Q: What does HSE give for RhIrTi (P2/c, no. 13) (remark: doubtful: it includes the strain energy of another functional's geometry)?
A: The energy of formation is -0.87 eV per atom.

Q: What does r²SCAN give for IrAu2Zn5 (I4/mmm)?
A: The volume is 14.6 Å³ per atom.